{"compound": "initially bare Si(100), with buckled dimers (p(2×2)), after adding 13.5 F per nm²", "system": "one impact of a neutral 15 eV Ar atom, incident along the normal, aimed at a point 0.1 Å from the highest atom, which is F, on a line that passes 0.10 Å from F 1.0 Å above the top and 1.01 Å from Si 0.2 Å below the top, slab at 0 K", "method": "r²SCAN molecular dynamics", "remark": "not checked against measurements; one trajectory, not a mean", "angle of reflection θ_r of Ar relative to the normal [deg]": 5, "Ar scattering angle on reflection (0 = undeflected) [deg]": 175}
{"compound": "freestanding Ga2O3 membrane with (100) faces and 6 cation layers, taken from the β polymorph (C2/m)", "system": "orientation referred to a 12.2 × 3.0 × 5.8 Å cell, 2×1 in-plane repeat, clean slab, 1 Sc replacing Ga per 35 Å² lateral cell, dopants in the central slab layers", "method": "one-shot HSE06 on r²SCAN+rVV10 orbitals and geometries", "remark": "not checked against measurements", "solution energy (taking up bixbyite Sc2O3 and giving off β-Ga2O3) [eV per Sc]": 0.231}
{"compound": "hafnium(IV) oxide", "space_group": "No. 29", "system": "Al replacing Hf complexed with F replacing O, charge -1, spin 1/2, on the O site with 3 Hf at a mean 2.10 Å, about C1 symmetry, nucleus: Hf with 7 O at 2.06 to 2.27 Å, 3.46 Å from the atom with the most spin", "method": "DD-PBE0 on HSE06 geometries", "remark": "hardly checked against measurements for such a metal; this charge is never the stable one; the electron may be partly the host's own; the orbital term is left out, and may be large; the isotropic part lacks core polarization", "A_iso(¹⁷⁷Hf) [MHz]": -9.05, "dipolar ¹⁷⁷Hf hyperfine coupling constant T (A∥ = a_iso + 2T) [MHz]": 1.87}
{"compound": "wurtzite AlN", "space_group": "P63mc", "system": "Si on Al's site next to Ti on Al's site, charge -1, spin 3/2, about C1 symmetry", "method": "PBEsol on HSE06 geometries", "sum of Al atomic spin populations [electrons]": 0.67, "sum of N atomic spin populations [electrons]": 0.60, "sum of Si atomic spin populations [electrons]": 0.04, "sum of Ti atomic spin populations [electrons]": 1.69}
{"compound": "amorphous mixed oxide of indium, gallium and zinc in the atomic proportions 2:3:1", "system": "Zn atom (bonded to 4 O; 4.00 Å from the defect) at interstitial H (charge +1; as a hydroxyl; nearest metals Zn at 2.5 Å, In at 2.7 Å, Zn at 2.7 Å, In at 2.8 Å and Ga at 3.1 Å)", "method": "LAK on r²SCAN geometries", "remark": "such values missed their lab check; a learned potential made the glass; includes a lasting rearrangement of the glass", "QCC C_Q for Zn-67 [MHz]": 21.2}
{"compound": "WS2/α-In2Se3 heterostructure (monolayer on polar monolayer)", "system": "√7×√7 on 2×2 cells, rotated by 19°, the polar layer strained to fit, the polar layer's dipole away from WS2, which lies on its sixfold side", "method": "rev-vdW-DF2", "remark": "not checked against measurements; sensitive to the choice of valence shells", "interlayer binding energy E_b [meV/Å^2]": 15.96, "interlayer gap Δz between the interfacial atomic planes [Å]": 3.240}
{"compound": "monoclinic zirconium(IV) oxide", "space_group": "No. 14", "system": "C replacing O complexed with Sr replacing Zr, lowest formation energy configuration for each q", "method": "DD-r²SCAN", "remark": "not checked against measurements", "relaxation volume in charge state -1 with the Fermi level at the valence band maximum [Å3]": 17.7, "relaxation volume in charge state -1 with the Fermi level at the conduction band minimum [Å3]": 17.4}
{"compound": "gas-phase reaction ZnCl(OAc) → ZnCl + OAc", "method": "a collision-limit estimate on CCSD(T)//PBE0-D3(BJ)", "remark": "not checked against measurements; the program warned about an electronic state", "upper-bound log10 k(p→∞) at 200 °C, with k in s⁻¹": -31.0, "upper-bound log10 k(p→∞) at 300 °C, with k in s⁻¹": -22.4, "upper-bound log10 k(p→∞) at 400 °C, with k in s⁻¹": -16.3}
{"compound": "the aqueous equilibrium [TeO2(OH)]⁻ ⇌ [TeO3]²⁻ + H⁺", "method": "r²SCAN-D4/SMD//B3LYP-D4 with no outer waters and a literature proton hydration energy", "remark": "the same calculation in ωB97M-V/SMD missed its lab check; the method's mean absolute error on like measurements is 4.0 log units", "−log K_a at 25 °C": 18.4}
{"compound": "hydroxylated wurtzite ZnO(0001), with 5.6 bridging OH per nm²", "system": "C atom (bonded to O and 2 C) of intact adsorbed hexafluoroacetylacetone (enol), coverage 0.92 per nm²", "method": "r²SCAN ΔSCF on r²SCAN+rVV10 geometries", "remark": "its lab check passed, but had no case like this; the slab has an unscreened polarization field; the slab's own field lowers the top's lines by roughly 0.2 eV against the substrate's; a bond of the surface opens", "BE(C 1s) relative to E_vac of the surface prior to adsorption (single-line experimental calibration) [eV]": 289.75}
{"compound": "Co(CH2CHCH2)(CO)3* → Co(CH2CHCH2)(CO)2* + CO* step on a mixed Co/Si-terminated CoSi(100) slab carrying 2.6 co-adsorbed N(CH3)2 per nm²", "system": "slab area 1.56 × 10⁻¹⁴ cm² per cell", "method": "optB88-vdW//rev-vdW-DF2", "remark": "the same calculation in rev-vdW-DF2 missed its lab check on clean surfaces' barriers; an adsorbed state may be short-lived", "activation barrier relative to the adsorbed reactant [eV]": 0.12}
{"compound": "bixbyite yttrium sesquioxide", "system": "Zr replacing Y, at the Y site with 6 O neighbors (average distance 2.28 Å), spin moment 1 μB in the 0 charge state and 0 μB in the -1 charge state, with the -1 charge state in a metastable structure", "method": "HISS + one-dimensional multiphonon theory with HSE06 coupling", "remark": "a lower electronic state was found; such values missed their lab check badly, and real capture can be far faster", "direct MPE electron capture cross section at 300 K (initial charge 0) [cm²]": 1.6e-17}
{"compound": "NbB2", "space_group": "P6/mmm", "system": "O trapped at a vacancy of B", "method": "r²SCAN", "remark": "not checked against measurements; the real crystal is probably full of vacancies, unlike this ideal one", "log₁₀ c_v for 50% O trapping at 100 °C (c_v in vacancies per host atom)": -14.8, "log₁₀ c_v for 50% O trapping at 400 °C (c_v in vacancies per host atom)": -8.6, "log₁₀ c_v for 50% O trapping at 800 °C (c_v in vacancies per host atom)": -5.8}
{"compound": "Nb2O5 with an amorphous structure", "system": "reaction Nb-O + NH3 → Nb-NH2 + H-O of one molecule with one Nb-O bond, after reaction, site: 1.86 Å Nb–O bond selected for low product energy, Nb coordinated by 5 O, leaving O by 2 Nb, angle to the bond 110°", "method": "r²SCAN+rVV10", "remark": "a learned potential made the glass; other bonds change too; the attacked bond doesn't fully break", "q_Bader(attacked Nb) [e]": 2.82, "Bader charge of the leaving oxygen [e]": -1.25, "Bader charge on the N atom of the molecule [e]": -1.34, "Bader effective charge of the H atom that undergoes transfer [e]": 0.64}
{"compound": "scandium at the Σ19 (116)[1-10] symmetric tilt boundary of body-centered cubic Mo", "system": "area per solute atom of 0.61 nm²", "method": "RPBE", "remark": "only its sign in r2SCAN was checked against measurements", "Rice-Wang strengthening energy per solute atom (positive = strengthening, negative = embrittling), solute left at its as-cleaved site [eV]": 0.45}
{"compound": "tantalum monophosphide", "space_group": "No. 109", "system": "suspended (001)-oriented film, 1.14 nm in thickness,, non-symmetric slab, 8 layers of atoms, tantalum-terminated upper face decorated with ordered fluorine adatoms (9 nm⁻²), at 300 K, current parallel to the less resistive <100> axis in the film plane", "method": "RPBE on rescaled r²SCAN geometries", "remark": "not checked against measurements; for the clean film: functionals differ widely on its moments", "ballistic conductance relative to the clean film along the same crystal direction": 0.973}
{"compound": "perovskite SrZrO3 with 1 Sc for Zr and 1 Ta for Zr in 8 formula units", "system": "lowest arrangement found, stress-free, space group P-1, pseudocubic axes a ≤ b ≤ c", "method": "PBEsol", "remark": "the same calculation in PBEsol on the r2SCAN+rVV10 structure missed its lab check", "ε_∞ along a": 4.66, "ε_∞ (E ∥ b)": 4.70, "optical dielectric constant along the c axis": 4.71}
{"compound": "cleavage of fluorine from surface-bound PF2, with PF and F both staying adsorbed, on NiAl(100) terminated by aluminum", "method": "optB88-vdW//rev-vdW-DF2", "remark": "the same calculation in rev-vdW-DF2 missed its lab check; an adsorbate has partly split; further bonds break past the saddle", "activation barrier relative to the adsorbed reactant [eV]": 0.03}
{"compound": "cubic scandium sesquioxide", "system": "Ga–vacancy pair moving on the Sc sublattice, path: the lowest for long-range travel, charge -3", "method": "HSE06", "remark": "a rival form or path lies close; not checked against measurements", "ΔV_m (> 0 if the migration barrier rises under compression) [Å3]": -2.2, "strain derivative of the migration barrier for biaxial strain in the (001) plane (tensile positive), minimum over orientations [meV/%]": -32, "dE_m/dε for in-plane biaxial strain, (001) plane (ε > 0 in tension, max. over orientations) [meV/%]": 141, "minimum strain derivative of the migration barrier over orientations, uniaxial stress along [110] (tensile strain positive) [meV/%]": -48, "largest (most positive) strain coefficient of the migration energy among orientations, under uniaxial tension along [110] [meV/%]": 100}
{"compound": "HfZrO4", "space_group": "Pc", "system": "N on O's site, on the O site with 2 Hf + 2 Zr neighbours at a mean 2.19 Å, net spin 1 μB at charge +6 and 0 μB at charge +5", "method": "DD-r²SCAN", "remark": "it has rearranged away from the named sites; one charge is never the lowest (negative U); an unsure charge correction; a lower structure may be missing; the host itself traps this carrier about as well", "(6+/5+) thermodynamic transition level above the valence band edge [eV]": 0.47, "(6+/5+) thermodynamic transition level below the conduction band edge [eV]": 5.86}
{"compound": "amorphous In-Ga-Zn oxide (In:Ga:Zn = 1:1:2)", "system": "O atom (bonded to 1 In, 1 Ga and 1 Zn; 2.95 Å from the defect) at an O vacancy (charge +2; the missing O was bonded to 2 In, 1 Ga and 1 Zn; nearest metals In at 2.3 Å, Zn at 2.5 Å, Ga at 2.8 Å, In at 2.8 Å and Ga at 3.0 Å)", "method": "r²SCAN", "remark": "not checked against measurements; a learned potential made the glass; without the cell's charged background, about 0.2 eV higher per unit of positive charge; with the core hole its sign may differ", "initial-state chemical shift of the O 1s binding energy from its mean in the defect-free film [eV]": 0.48, "initial-state ΔBE(O 1s) vs. the same atom without the defect [eV]": 0.44}
{"compound": "alpha-Al2O3", "space_group": "R-3c", "system": "Ga on Al's site next to Y on Al's site, charge +1, spin 1/2, about C1 symmetry, nucleus: Al with 6 O at 1.83 to 1.95 Å, 1.93 Å from the atom with the most spin", "method": "DD-PBE0 on HSE06 geometries", "remark": "the isotropic part lacks core polarization", "²⁷Al isotropic hyperfine coupling constant [MHz]": -17.0, "²⁷Al anisotropic hyperfine constant b (A∥ = a + 2b) [MHz]": 1.30}
{"compound": "Si0.5Ge0.5(100) decorated with OH on each dimer's Si atom and H on its Ge atom, zigzag along the row", "system": "band of the Si-O stretch of OH bonded to Si (mixed with the bend of OH bonded to Si; motion of the slab's own bonds; the lower in wavenumber of 2 such; 2 modes per cell) at the reacting site before the step O-H* + Hf(NMe2)4 → O-Hf(NMe2)3* + HNMe2, computational cell 1.2 nm² in area", "method": "PBEsol", "remark": "one random arrangement of the alloy", "intensity-weighted ⟨ν̃_harm⟩ [1/cm]": 776}
{"compound": "amorphous mixed oxide of indium, gallium and zinc in the atomic proportions 1:3:2", "system": "O atom (neighbours Ga at 1.92 Å (which has 4 O), Ga at 2.02 Å (4 O), Zn at 2.04 Å (4 O), Zn at 2.14 Å (4 O)), quenched structure 8, no defects, broadening of 1 eV, energy axis shifted so the ZnO peak matches experiment", "method": "LAK with a full core hole on r²SCAN geometries", "remark": "not checked against measurements; a learned potential made the glass", "absolute height of the 1st of 2 peaks in the oxygen K-edge absorption spectrum [Mb]": 1.68, "maximum cross-section σ_max of O K-edge absorption peak 2 of 2 [Mb]": 0.40}
{"compound": "Ge(001)-2x1:H", "system": "reaction GeH3SiH3(g) + H* → SiH3* + GeH4(g) (exchange with a surface group; the molecule's Si atom gives one of its own H atoms to the leaving group, and takes the surface's) at a surface Ge atom, slab model with a 2.56 nm² lateral cell", "method": "r²SCAN+rVV10", "bond distance of the new Si-Ge bond in the product state [Å]": 2.37, "bond distance of the new Si-H bond in the product state [Å]": 1.49}
{"compound": "amorphous In-Zn-O with In:Zn = 1:2", "system": "Zn atom (bonded to 5 O at 1.96 to 2.35 Å), defect-free, melt-quenched sample 4", "method": "r²SCAN with semicore states", "remark": "such values missed their lab check; a learned potential made the glass; the sign means little, as η is near 1", "QCC C_Q for Zn-67 [MHz]": -17.1}
{"compound": "amorphous In-Zn-O with In:Zn = 2:1", "system": "O atom (bonded to 3 In; 3.70 Å from the defect) at an O vacancy holding two H (charge 0; as two H on metals; the missing O was bonded to 4 In; nearest metals In at 1.9 Å, In at 2.1 Å, In at 2.4 Å, In at 2.6 Å and In at 3.4 Å)", "method": "r²SCAN", "remark": "not checked against measurements; a learned potential made the glass; with the core hole its sign may differ", "initial-state chemical shift of the O 1s binding energy from its mean in the defect-free film [eV]": -0.16, "initial-state ΔBE(O 1s) vs. the same atom without the defect [eV]": 0.15}
{"compound": "lead zirconate titanate 50/50", "space_group": "No. 160", "system": "Re replacing Ti", "method": "HSE06", "remark": "spin-orbit coupling matters here, and is left out; less sure for a partly filled d or f shell; the host's gap is unsure", "(3+/2+) thermodynamic transition level above the valence band edge [eV]": 1.74, "(3+/2+) thermodynamic transition level below the conduction band edge [eV]": 2.18}
{"compound": "rhodium monosilicide", "space_group": "No. 62", "system": "Be replacing Si, element-rich limits at μ_i = μ_i(pure element) or where a vacancy formation energy reaches zero, other compounds neglected", "method": "PBEsol on r²SCAN geometries", "remark": "not checked against measurements", "heat of solution of bulk beryllium at the Rh-rich limit [eV]": -0.57, "heat of solution of bulk beryllium at the Si-rich limit [eV]": 1.20}
{"compound": "zinc telluride", "system": "Sb replacing Zn, N_defect = 1e20 cm^-3, charge state +1, free-carrier scattering omitted", "method": "r²SCAN + T-matrix and Boltzmann transport", "remark": "this method missed its lab check on dopants that give free carriers", "mean phonon-defect scattering rate at 0.5 THz (mass perturbation only) [ns⁻¹]": 0.020, "mean phonon-defect scattering rate at 1 THz (mass perturbation only) [ns⁻¹]": 0.79, "mean phonon-defect scattering rate at 1.5 THz (mass perturbation only) [ns⁻¹]": 14, "mean phonon-defect scattering rate at 2 THz (mass perturbation only) [ns⁻¹]": 9.1}
{"compound": "α-cristobalite SiO2(101) surface with 4.9 single silanol groups per nm²", "system": "band of the bend of OH bonded to Hf and Si (one mode per cell) at the reacting site after the step Hf-O-H* + SiH3(NiPr2) → Hf-O-SiH3* + HNiPr2 (earlier: HfCl4 binds at O-H and loses Cl as HCl, then H2O replaces the grafted group's Cl with OH, releasing HCl (three times)), computational cell 1.6 nm² in area", "method": "r²SCAN+rVV10", "remark": "such values missed their lab check in r2SCAN+rVV10; the product may have lower forms", "wave number (harmonic) [1/cm]": 1012}
{"compound": "reaction Ir(MeCp)(cod)* + O* → Ir(cyclo[C(CH2)CHCHCHCH])(cod)* + OH* on Ir(100)", "system": "cod: 1,5-cyclooctadiene", "method": "r²SCAN+rVV10//rev-vdW-DF2", "remark": "the same calculation in rev-vdW-DF2 missed its lab check", "E_TS − E_IS, with the reactants adsorbed separately as the initial state [eV]": 0.38}